First-principles data

AM05 run on Ca4Ga8SnGe3 (space group I4/mmm) (remark: doubtful: it includes the strain energy of another functional's geometry) finished: energy relative to the composition-weighted average of CaGa2Sn and CaGa2Ge in their P4/mmm forms = 4.107 meV atom⁻¹